DFT results

Crystal  Symmetry  Case  Theory  Result
Sc3In2Al3N8  P3m1  neutral In vacancy (site 2 of 2), 48-atom cell  v2-sregTM  total spin moment ms of the cell 2.999 Bohr magnetons; largest local magnetic moment (spin contribution) 0.603 Bohr magnetons
marcasite-type cobalt diselenide  -  (010) slab, 17.2 Å thick film  BEEF-vdW  specific surface energy 0.41 J/m2
RuNi3InSi7  Amm2  middle pair  DFT-HSE06  D(E) averaged from about 0.4 eV below to about 0.4 eV above EF 0.209 states/eV per atom
HfPt₂O₆  P3̄1m  (112̄0) slab, 10.4 Å thick film  DFT-HSE06  E_vac − E_CBM 5.76 eV